compound & system & functional & work function [eV] \\
\hline
Sc4FeGa & (010) film, about 12 Å thick (on the ordered crystal's own axes) & MS-PBEl & 3.25 \\
MgHfZrAg & (110) slab, ca. 9 Å thick, outermost silver exchanged for gold & DFT-LDA & 3.98 \\